the reaction SiH2I2* → SiH2I* + I* on Si-terminated PtSi(011) (axes b < a < c) was studied in optB88-vdW//rev-vdW-DF2 (remark: not checked against measurements), where its ΔE$_{rxn}$ (species adsorbed separately) equals -1.43 eV. decomposition of surface-bound CH$_3$CHO to CH$_3$CO* and H* on Ru/Si-terminated CsCl-type RuSi (110) was studied in r²SCAN+rVV10//rev-vdW-DF2 (remark: not checked against measurements), where its ΔE$_{rxn}$ (species adsorbed separately) equals -0.18 eV. The reaction O-H* + Ru(tmm)(CO)3 → O-Ru(CO)3(tmm·H)* (Ru(tmm)(CO)3 = tricarbonyl(trimethylenemethane)ruthenium) at a full inhibitor layer of (dimethylamino)trimethylsilane (bound by SiMe3(NMe2) + H* → SiC3H9* + C2H7N; 2.5 per nm²) on disordered RuO2 layer on Ru(0001), with 3.8 OH per nm² (a model of ruthenium's native oxide) (1.57 nm² cell) was studied in rev-vdW-DF2//r²SCAN+rVV10 (remark: not checked against measurements; a surface atom is drawn up, over an unknown barrier; its electronic state is in doubt; one patch of a glass that a learned potential made), where its E(adsorbed products) − E(separated reactants) equals 0.98 eV. dissociation of adsorbed N(CH$_3$)$_2$ into CH$_3$NCH$_2$* and H* on Si-terminated t-WSi$_2$(112) (tetragonal) was studied in RPBE//rev-vdW-DF2 (remark: not checked against measurements; the surface itself rearranges), where its ΔE$_{rxn}$ (species adsorbed separately) equals 0.40 eV. The reaction Si-H + NH3 → Si-NH2 + H2 of one molecule with one Si-H bond in hydrogenated amorphous SiC with 42 atomic percent hydrogen (simulated as Si$_{40}$C$_{44}$H$_{60}$) (at one 1.5 Å bond picked for a low transition state, with the attacked Si bonded to 1 H and 3 C, and the leaving H to 1 Si) was studied in PBE0-D3(BJ) on r²SCAN+rVV10 geometries (remark: the same calculation in r2SCAN+rVV10 missed its lab check on reaction energies; the glass is a bond-switching model), where its overall reaction energy from the separated molecule and glass to the reacted glass and gaseous by-product (negative if exothermic) equals -0.30 eV. The reaction Cl* + H* → HCl(g) (recombinative desorption) at the two atoms of one dimer (Ge-Cl and Ge-H) on pseudomorphic Si$_{0.75}$Ge$_{0.25}$(001)-2×1 on the Si lattice (−1.0% strain), with co-adsorbed H on sites surrounding the reaction site (2.36 nm² cell) was studied in HSE06-D3(BJ)//r²SCAN+rVV10 (remark: not checked against measurements; one random arrangement of the alloy), where its energy change of reaction, final state = separated products equals 2.15 eV, its reaction energy to the adsorbed products, before desorption equals 1.81 eV and its desorption energy E$_{des}$ (gaseous product) equals 0.33 eV. The reaction HfCl4 → HfCl3* + Cl* at a full inhibitor layer of ethanol (bound by EtOH → C2H5O* + ½ H2; 4.2 per nm²), less one molecule per cell, on clean Pt(111) (1.67 nm² cell) was studied in rev-vdW-DF2//r²SCAN+rVV10 (remark: not checked against measurements; the inhibitors move aside, over an unknown barrier), where its E(adsorbed products) − E(separated reactants) equals -0.75 eV. Within optB88-vdW//r²SCAN+rVV10, the reaction O-H* + SiMe2(NMe2)2 → O-SiMe2(NMe2)* + HNMe2 (SiMe2(NMe2)2 = bis(dimethylamino)dimethylsilane) on amorphous Al$_2$O$_3$ surface with an OH density of 7.2 nm⁻² (1.11 nm² cell) (remark: not checked against measurements; one patch of a glass that a learned potential made; the gaseous product is hardly bound there; the slab has a lower form) is found to have an E(adsorbed products) − E(separated reactants) of -0.84 eV. Within optB88-vdW//rev-vdW-DF2, the reaction Ti(N(CH3)2)2Cl* → Ti(N(CH3)2)2* + Cl* on N/Ti-terminated TiN(100) (remark: this method puts whole depositions too far uphill) is found to have a ΔE$_{rxn}$ (species adsorbed separately) of 0.72 eV. the transfer of an hfac ligand from adsorbed Zn(C$_2$H$_5$)(hfac) to the Rh(111) surface to leave adsorbed Zn(C$_2$H$_5$) (hfac: hexafluoroacetylacetonate) was studied in optB88-vdW//rev-vdW-DF2 (remark: this method puts whole depositions too far uphill), where its ΔE$_{rxn}$ (species adsorbed separately) equals 0.14 eV. Within ωB97M-V//r²SCAN+rVV10, the reaction O-H* + Si2H6 → O-SiH3* + SiH4 on amorphous SiO2 with 4.1 OH per nm² (1.45 nm² cell) (remark: not checked against measurements; one patch of a glass that a learned potential made; the slab has a lower form) is found to have a reaction energy between isolated reactants and isolated products of -1.21 eV. The etch step *IrBr + *Br → IrBr2(g) (the Ir is an adatom, and takes Br from the terrace) on Ir(111) with a terrace Br coverage of 3.9 nm⁻² (1.02 nm² cell) was studied in rev-vdW-DF2//r²SCAN+rVV10 (remark: not checked against measurements; its electronic state is in doubt; the open-shell product is less sure), where its reaction energy with the separated products as the final state equals 4.58 eV and its desorption energy of the product molecule equals 4.69 eV. Within rev-vdW-DF2//r²SCAN+rVV10, the reaction Ru(tmm)(CO)3 → Ru(tmm)(CO)2* + CO* (Ru(tmm)(CO)3 = tricarbonyl(trimethylenemethane)ruthenium) at a full inhibitor layer of hexafluoroacetylacetone (enol) (bound by Hhfac → C5HO2F6* + ½ H2; 2.7 per nm²) on clean Cu(111) (1.48 nm² cell) (remark: not checked against measurements; a product has no bond to the surface, and might desorb; the inhibitors move aside, over an unknown barrier) is found to have an E(adsorbed products) − E(separated reactants) of 1.03 eV. The reaction Mo(MeCp)(CO)2(NO) → Mo(MeCp)(CO)(NO)* + CO (Mo(MeCp)(CO)2(NO) = dicarbonyl(methylcyclopentadienyl)(nitrosyl)molybdenum) on native copper oxide modeled as Cu$_2$O(100) with 5.6 bridging OH nm⁻² (1.43 nm² cell) was studied in rev-vdW-DF2//r²SCAN+rVV10 (remark: not checked against measurements), where its E(adsorbed products) − E(separated reactants) equals 0.29 eV, its reaction energy between isolated reactants and isolated products equals 0.48 eV and its desorption energy E$_{des}$ of the gas-phase product equals 0.19 eV. Within r²SCAN+rVV10, the ligand transfer F* + SiCl4 → Cl* + SiFCl3, which hands Cl to a top Hf atom (originally bonded to 5 F and 3 O) on fluorinated monoclinic HfO2(-111), with 18.3 F per nm² (1.31 nm² cell) (remark: not checked against measurements; other bonds change too; the product has a lower form; the starting site has a lower form; the surface is metastable, as it has a lower form) is found to have a ΔE (separated reactants → separated products) of 0.75 eV and a desorption energy of the product molecule of 0.91 eV. Within rev-vdW-DF2//r²SCAN+rVV10, the reaction aniline → C6H6N* + H* (by C-H scission) on 1 ML H(fcc)/Co(0001) (0.84 nm² cell) (remark: not checked against measurements) is found to have an E(adsorbed products) − E(separated reactants) of 1.61 eV. the reaction MoH(Cp)* → MoH* + (Cp)* on Si-terminated hexagonal MoSi2(10-11) was studied in optB88-vdW//rev-vdW-DF2 (remark: this method puts whole depositions too far uphill), where its ΔE$_{rxn}$ (species adsorbed separately) equals 2.29 eV. the reaction AlH3Cl* → AlH2Cl* + H* on Al/Ir-terminated IrAl(110) was studied in r²SCAN+rVV10//rev-vdW-DF2 (remark: this method puts whole depositions too far uphill; a bond is so stretched that an adsorbate may be little more than its pieces), where its ΔE$_{rxn}$ (species adsorbed separately) equals -0.79 eV. the reaction MoCp2* + H* → Mo(Cp)* + CpH* on Mo(321) was studied in r²SCAN+rVV10//rev-vdW-DF2 (remark: this method puts whole depositions too far uphill), where its ΔE$_{rxn}$ (species adsorbed separately) equals 0.72 eV. Within r²SCAN+rVV10, the etch step *Ti + *F → TiF(g) (the Ti is an adatom, and takes F from the terrace) on Ti(0001) with 0.8 F per nm² on its terrace (1.19 nm² cell) (remark: not checked against measurements; r2SCAN+rVV10's magnetism here may be an artefact; the open-shell product is less sure) is found to have a reaction energy with the separated products as the final state of 4.48 eV and a desorption energy of the product molecule of 4.15 eV. Within r²SCAN+rVV10, the reaction Si-CH3 + HF → Si-F + CH4 of one molecule with one Si-CH3 bond in porous OSG (SiCOH) with CH3/Si = 2/3 (Si$_{27}$C$_{18}$O$_{45}$H$_{54}$ cell) (at one 1.84 Å bond picked for a low transition state, with the attacked Si bonded to O at 1.62, O at 1.62, O at 1.63 and C at 1.84 Å, and the leaving C to H at 1.09, H at 1.10, H at 1.10 and Si at 1.84 Å at angles of 110°, 111° and 111° to the bond) (remark: this method missed its lab check on reaction energies; the glass is a bond-switching model) is found to have an overall reaction energy from the separated molecule and glass to the reacted glass and gaseous by-product (negative if exothermic) of -1.57 eV. the reaction cyclo[CH(SiH)CHCHCHCH]* → (Cp)* + SiH* on Si-terminated NbSi2(10-12) was studied in optB88-vdW//rev-vdW-DF2 (remark: not checked against measurements), where its ΔE$_{rxn}$ (species adsorbed separately) equals -0.16 eV. Within RPBE//r²SCAN+rVV10, the reaction CH3* + H* → CH4(g) (recombinative desorption) at two top atoms that surface each other across a trough (Si-CH3 and Ge-H) on otherwise H-covered Si(110) (1.25 nm² cell) (remark: not checked against measurements) is found to have an energy of reaction including desorption of the gaseous product of 1.17 eV, a reaction energy (to the adsorbed products, before desorption) of 1.22 eV and a desorption energy of the gaseous byproduct of -0.05 eV. Within rev-vdW-DF2//r²SCAN+rVV10, the reaction PH3(g) → PH2* + H* (dissociative adsorption) at the two atoms of one dimer (bare Si and bare Si) on clean Si(001)-(2×1) with a single subsurface Ga dopant atom just under the site (2.36 nm² cell) (remark: not checked against measurements) is found to have a ΔE$_{rxn}$ from the separated reactants to the product of -2.06 eV. the dissociation of adsorbed CHC to adsorbed CH and C on the Ru(0001) surface with atomic iodine preadsorbed at a coverage of 5.9 nm⁻² (1.02 nm² cell) was studied in optB88-vdW//rev-vdW-DF2 (remark: not checked against measurements), where its ΔE$_{rxn}$ (species adsorbed separately) equals -0.30 eV. Within rev-vdW-DF2, the reaction Ti(Cp)* + H* → Ti* + CpH* on Si-terminated C49-TiSi2(021) (axes a < c < b) (remark: this method puts whole depositions too far uphill) is found to have a ΔE$_{rxn}$ (species adsorbed separately) of 1.91 eV. The reaction Mg (adatom) + Al (top layer) → Mg (top layer) + Al (adatom) (an adatom's exchange into the top layer) on adsorbate-free AlN(10$\bar{1}$0) (1.23 nm² cell) was studied in RPBE//r²SCAN+rVV10 (remark: not checked against measurements), where its reaction energy (ΔE$_{rxn}$) equals 0.19 eV. Within RPBE//rev-vdW-DF2, the reaction AlH(acac)* → Al(acac)* + H* on Al/Sc-terminated Al3Sc(111) (acac: acetylacetonate) (remark: this method puts whole depositions too far uphill) is found to have a ΔE$_{rxn}$ (species adsorbed separately) of -0.03 eV. Within optB88-vdW//rev-vdW-DF2, the reaction Ta(HN(CH3)2)(N(CH3)2)(NH)* → Ta(N(CH3)2)(NH)* + HN(CH3)2* on N-terminated ε-TaN(10-11) (remark: this method puts whole depositions too far uphill) is found to have a ΔE$_{rxn}$ (species adsorbed separately) of -0.28 eV. *AlHF → *AlH + *F on Al$_3$Ti(110) (Al-terminated) was studied in RPBE//rev-vdW-DF2 (remark: this method puts whole depositions too far uphill), where its ΔE$_{rxn}$ (species adsorbed separately) equals 0.42 eV. the elementary step Ni(PF$_3$)$_2$* → Ni(PF$_3$)* + PF$_3$* on NiSi(111) with mixed Ni/Si termination was studied in optB88-vdW//rev-vdW-DF2 (remark: this method puts whole depositions too far uphill), where its ΔE$_{rxn}$ (species adsorbed separately) equals -0.41 eV. The reaction HfCp2Cl2 → Hf(C5H5)2Cl* + Cl* (HfCp2Cl2 = dichlorobis(cyclopentadienyl)hafnium) at a full inhibitor layer of butanethiol (bound by BuSH → C4H9* + S* + ½ H2; 2.7 per nm²), less one molecule per cell, on clean W(110) (1.48 nm² cell) was studied in optB88-vdW//r²SCAN+rVV10 (remark: not checked against measurements; other bonds change too; the inhibitors move aside, over an unknown barrier), where its E(adsorbed products) − E(separated reactants) equals -0.93 eV.